GGA-PBEsol predicts that K3O4F [I4/mmm, tetragonal] has a density of states within about 0.2 eV of the Fermi energy of 1.217 states/eV per atom.

LDA (VWN)+SOC predicts that 1T-PtSe2 [P-3m1, trigonal] (shear strain of +1.5% between the [11-20] and [0001] directions) has a density of states within about 0.2 eV of the Fermi energy of 0.245 states/eV per atom and a ⟨vF⟩ of 3.666 10⁵ m/s.

WC predicts that MoRuNi2 [I4/mmm, tetragonal] has a density of states within about 0.2 eV of the Fermi energy of 1.287 states/eV per atom and a ⟨vF⟩ of 2.600 10⁵ m/s.

GGA-PBEsol predicts that WMoRuCu [Pmm2, orthorhombic] has a density of states within about 0.2 eV of the Fermi energy of 0.752 states/eV per atom, a ⟨vF⟩ of 3.886 10⁵ m/s, a GH of 92.36 GPa, an E_VRH of 249.6 GPa, a Drude plasma energy ħω_p averaged over directions of 5.221 eV and a product of resistivity and electron mean free path, averaged over directions of 8.658 10⁻¹⁶ Ω m².

optB88-vdW gives Ta7Ir [Pm-3, cubic] a density of states within about 0.2 eV of the Fermi energy of 0.873 states/eV per atom.

optB88-vdW gives ordered TiGe0.5Si1.5 [C2, monoclinic] a density of states within about 0.2 eV of the Fermi energy of 0.378 states/eV per atom.

SCAN gives Cu3Ga2Al [P4/mmm, tetragonal] a density of states within about 0.2 eV of the Fermi energy of 0.236 states/eV per atom.

GGA-PBEsol predicts that HgWN2 [P63/mmc, hexagonal] has a density of states within about 0.2 eV of the Fermi energy of 0.313 states/eV per atom.

GGA-PBEsol gives Rh5Cu [P4/mmm, tetragonal] (external pressure of 8 GPa) a density of states within about 0.2 eV of the Fermi energy of 1.230 states/eV per atom.

r²SCAN predicts that Lu3InN [Pm-3m, cubic] (constrained to the Sc3InN lattice) has a density of states within about 0.2 eV of the Fermi energy of 0.310 states/eV per atom, a Drude plasma energy ħω_p averaged over directions of 3.741 eV and a product of resistivity and electron mean free path, averaged over directions of 19.42 10⁻¹⁶ Ω m².

r²SCAN predicts that ordered Ti2Si0.5Sn0.5 [C2/m, monoclinic] (constrained to the Ti4AlSn lattice) has a density of states within about 0.2 eV of the Fermi energy of 0.819 states/eV per atom, a Drude plasma energy ħω_p averaged over directions of 3.608 eV and a product of resistivity and electron mean free path, averaged over directions of 13.67 10⁻¹⁶ Ω m².

BLYP predicts that VTa4 [R-3m, rhombohedral] has a density of states within about 0.2 eV of the Fermi energy of 1.468 states/eV per atom.

GGA-PBEsol predicts that Ag5Ge [C2/m, monoclinic] has a density of states within about 0.2 eV of the Fermi energy of 0.301 states/eV per atom.

r²SCAN predicts that Al5P3Bi2 [R3m, rhombohedral] has a density of states within about 0.2 eV of the Fermi energy of 0.066 states/eV per atom.

HISS predicts that Ag4NiAu [P4/mmm, tetragonal] (constrained to the Rh4NiAu lattice) has a density of states within about 0.2 eV of the Fermi energy of 0.226 states/eV per atom.

LAK predicts that ZnPdNiIn [F-43m, cubic] has a density of states within about 0.2 eV of the Fermi energy of 0.473 states/eV per atom and a ⟨vF⟩ of 7.536 10⁵ m/s.